When As hopping along Si⁰-Si²⁺-O at a Si(001)/SiO2 interface, model A (entry 8: Si-Si 2.39 Å, Si-O-Si 136°) is calculated with HSE06 (CP2K, on relaxed structures, spin orbit: False), the final-state energy relative to the initial state of the hop is 1.63 eV.

When oxygen on a monolayer of Os on Rh on Os(0001) is calculated with r2SCAN (VASP, four layers), the adsorption energy of oxygen at a coverage of 1/4 ML is -2.82 eV and the Φ(1/4 ML) − Φ(clean) is -0.08 eV.

We ran r2SCAN (our DFT code, on VASP's structure) on silicon contacted by amorphous Ti0.50Si0.50 (sample 14) with B in place of Si at site 1 of plane 2 (4 neighboring Si atoms) and found that its energy of segregation from the bulk is -0.65 eV and its change in electron barrier height (ΔΦB,n) is 0.158 eV.

We ran the mean of r2SCAN and BEEF-vdW on oxygen on Ti(0001), after 300 L of O2 at 600 K (remark: a bulk oxide is more stable) and found that its differential adsorption energy ΔE_diff of the last O adatoms is -4.48 eV and its average adsorption energy per O atom is -5.47 eV.

We ran DFT-r2SCAN on the aluminum impurity in a cavity of the amorphous Mo0.33Si0.67 overlayer at its contact with the silicon substrate (site 2, neighbouring 1 Mo and 5 Si, sample 3) and found that its dopant-induced volume change is 0.645 Å^3, its energy retained once the dopant has been removed is 0.00080 eV and its magnitude of the irreversible volume change left after dopant removal is 0.11 Å^3.

We ran r2SCAN (VASP, on a learned potential's structure, cutoff ev: 450, mesh ang: 32, semicore: True) on a (11-23) Ru GB with P solute in interstitial void 2 and found that its E_seg per defect is -1.90 eV.

We ran HSE06 (VASP, on relaxed structures, force limit: 0.02) on Sb hopping along O-Si⁴⁺-O in amorphous SiO2, model C (around 60: Si-O-Si 131° and 129°) and found that its migration barrier is 1.87 eV.

When O migration along the Si⁰–Si²⁺–O path at the Si(001)/SiO2 interface (model B, entry 20, Si–Si distance 2.36 Å, Si–O–Si angle 142°) is calculated with HSE06 (VASP, on relaxed structures, arrangements: 3), the formation energy referenced to the atom in crystalline Si is -1.18 eV.

We ran DFT-r2SCAN on a Σ11(113) Cu GB with S inserted interstitially at position 2 and found that its grain boundary excess volume is 1.66 Å and its GB resistance-area product (RA) is 1.135 fΩ m².

When Se for Si in plane 3 (site 2, with 4 Si as neighbours) at a contact of amorphous Ti0.50Si0.50 on Si, sample 21 is calculated with DFT-r2SCAN, the dopant-induced volume change is 1.19 Å^3, the energy retained once the dopant has been removed is 0.0015 eV and the magnitude of the irreversible volume change left after dopant removal is 0.30 Å^3.

We ran r2SCAN (VASP, relaxed, cells: 2) on the B dopant occupying Si site 4 in the film of an a-Ti0.50(Si,Ge)0.50-on-Si0.5Ge0.5 contact (coordination 3 Ti + 2 Ge + 2 Si, sample 4) and found that its energy of segregation from the bulk is -0.46 eV, its change in electron barrier height (ΔΦB,n) is 0.008 eV and its dopant-induced volume change is -0.990 Å^3.

When the insertion GeH2 + H3C–GeH3 → H3C–GeH2–GeH3 is calculated with CCSD(T) at the basis limit, the insertion barrier ΔE‡ is 78.52 kJ/mol and the ΔrE is -177.00 kJ/mol.

We ran DFT-r2SCAN on Sb_Si at the a-Ti0.50Si0.50/Si contact (sample 11, plane 1, site 1, neighbours: 3 Ti, 3 Si) and found that its dopant-induced volume change is 6.04 Å^3, its energy retained once the dopant has been removed is 0.00043 eV and its magnitude of the irreversible volume change left after dopant removal is 0.038 Å^3.

When substitutional Al on Si site 1 (2 Ti and 4 Si neighbors) in the film of the amorphous Ti0.50Si0.50/Si contact (sample 6) is calculated with a tunnelling model on HSE06 + SOC, the log10 of the specific contact resistivity in Ω·cm² is -8.49.

We ran r2SCAN (VASP, relaxed) on B in a void of the film (site 1, with 3 Ti and 5 Ge as neighbours) at a contact of amorphous Ti0.50Ge0.50 on Ge, sample 2 and found that its energy of segregation from the bulk is 0.3 eV, its change in electron barrier height (ΔΦB,n) is 0.09 eV and its dopant-induced volume change is 6.41 Å^3.

We ran HSE06 + SOC on substitutional Sb on Si site 2 (2 Ge and 2 Si neighbors) in layer 1 of the a-Ti0.50(Si,Ge)0.50/Si0.5Ge0.5 interface (sample 11) and found that its energy of segregation from the bulk is -1.12 eV and its change in electron barrier height (ΔΦB,n) is -0.547 eV.

When B in a void of the film (site 2, with 3 Hf and 5 Si as neighbours) at a contact of amorphous Hf0.50Si0.50 on Si, sample 3 is calculated with HSE06 (VASP, unrelaxed, k points: 2, spin orbit: False), the energy of segregation from the bulk is -0.86 eV and the change in electron barrier height (ΔΦB,n) is 0.042 eV.

We ran the mean of r2SCAN and BEEF-vdW on atomic oxygen on the Pt monolayer supported on Au(111) and found that its adsorption energy of oxygen at a coverage of 1/4 ML is -1.51 eV, its incremental adsorption energy of O from 1/4 to 1/2 ML coverage is -0.93 eV, its oxygen adsorption energy for the coverage step from 1/2 to 1 ML is 0.37 eV, its Φ(1/4 ML) − Φ(clean) is -0.08 eV, its perpendicular O vibrational frequency at 1/4 ML is 386 cm^-1 and its energy change ΔE for reversing the order of the top two layers beneath an oxygen adlayer is 0.39 eV atom⁻¹.

We ran HSE06 + SOC on an amorphous Ti0.33(Si,Ge)0.67 contact to Si0.5Ge0.5 with S replacing Ge at film site 3 (neighbors: 4 Ti + 2 Si, sample 3) and found that its energy of segregation from the bulk is -3.32 eV and its change in electron barrier height (ΔΦB,n) is 0.314 eV.

When As migration along Si³⁺–O–Ge (Ge substituting for Si³⁺) at the Si(001)/SiO2 interface (model B, across bridge 6, Si–O–Si angle 137°) is calculated with HSE06 (CP2K, on a learned potential's structure), the formation energy referenced to the atom in crystalline Si is 4.08 eV.

When oxygen on a monolayer of Ir on Pd on Pt(111) at +3% strain is calculated with the mean of r2SCAN and BEEF-vdW, the oxygen adsorption energy for the coverage step from 1/2 to 1 ML is -1.21 eV and the energy change ΔE for reversing the order of the top two layers beneath an oxygen adlayer is 0.099 eV atom⁻¹.

We ran r2SCAN (CP2K, on a learned potential's structure, mesh ang: 28, transmission mesh ang: 130) on the 6-fold supercell of a Σ = 3 (111) boundary in copper (form II) with carbon occupying interstice 1 and found that its GB resistance-area product (RA) is 0.433 fΩ m².

When hydrogen migrating along Si⁰-Si¹⁺-O at a thick interface between (001)-oriented silicon and SiO2 (structure H with a charge of +1, entry no. 29, 2.36 Å Si-Si bond, 145° Si-O-Si angle) is calculated with r2SCAN (CP2K, relaxed, arrangements: 3), the form. energy (ref. atom in c-Si and same-charge host) is -1.14 eV.

When the arsenic impurity occupying germanium site 3 in plane 2, surrounded by 1 Ge and 3 Si, at an amorphous Ti0.33(Si,Ge)0.67 contact on Si0.5Ge0.5 (sample 3) is calculated with r2SCAN (VASP, unrelaxed, k points: 4), the energy of segregation from the bulk is -0.66 eV and the change in electron barrier height (ΔΦB,n) is -0.610 eV.